Simulation summary

Within r2SCAN+rVV10 shifted to the HSE06 gap, TaSbF$_{10}$ [P$\bar{1}$] is found to have a direct-transition absorption onset at α = 1 × 10⁴ cm⁻¹ of 7.63 eV, a computed absorption edge offset above E$_{g}$ of 0.20 eV, a direct-transition absorption onset at α = 10 × 10⁴ cm⁻¹ of 8.01 eV, an α$_{direct}$ at λ = 589 nm of 0.00 per μm and an ideal solar cell efficiency for a 0.5 μm thick absorber with direct absorption only of 0.0 %.